Simulation summary

r2SCAN+rVV10 run on orthorhombic VF5(100) in Pnma, no. 62, top layer 2 F (out of VF2), then half a plane of F, half a plane of F, V, V (out of VF2), F, 3 F, 3 F, F, VF2, V and 4 F, from the bulk band edges finished: ionization potential (IP) = 10.45 eV
r2SCAN run on trigonal ScAgS2(10-12) in P-3m1, no. 164, top layer S, then AgSc, from the bulk band edges finished: ionization potential (IP) = 5.73 eV
r2SCAN+U run on monoclinic MnCaF5(10-2) in C2/c, no. 15, top layer F, then CaMnF3, from the bulk band edges finished: ionization potential (IP) = 6.76 eV
r2SCAN+U run on orthorhombic MoLa3O7(110) in Cmcm, no. 63, top layer half a plane of O, then 2 O and La, from the bulk band edges finished: ionization potential (IP) = 4.48 eV
r2SCAN+rVV10 run on triclinic Ag2BaGeSeS3(10-1) in P1, no. 1, top layer half a plane of Ba, then S, from the bulk band edges finished: ionization potential (IP) = 3.05 eV
HSE06 run on rhombohedral LaCaPS(10-17) in R3m, no. 160, top layer half a plane of S, then La, from the bulk band edges finished: ionization potential (IP) = 4.67 eV
r2SCAN run on cubic ordered Mg0.25Cd0.75O(100) in P-43m, no. 215, top layer half a plane of Cd, then 2 O, from the bulk band edges finished: ionization potential (IP) = 5.35 eV
HSE06 run on tetragonal GaAgGeSe4(110) in I-4, no. 82, top layer half a plane of Se, then Ge, from the bulk band edges finished: ionization potential (IP) = 6.34 eV
HSE06 run on monoclinic Sc2Si9B36C(110) in Cm, no. 8, top layer SiB2, then 2 B, from the bulk band edges finished: ionization potential (IP) = 5.90 eV
HSE06 run on triclinic SnMnF4(1-10) in P-1, no. 2, top layer half a plane of Sn2F2, then F, from the bulk band edges finished: ionization potential (IP) = 6.64 eV
r2SCAN run on monoclinic Mo3BaO10(10-1) in P2_1/c, no. 14, top layer 2 O, then O, Mo, MoO, O, half a plane of O, Ba, O, Mo, 2 O, O, 2 O, O and Mo, pattern: 2 of 2 that end so, from the bulk band edges finished: ionization potential (IP) = 8.72 eV
r2SCAN+rVV10 run on orthorhombic ZnCaSrSbAs(010) in Cmc2_1, no. 36, top layer Sr, then As, from the bulk band edges finished: ionization potential (IP) = 2.37 eV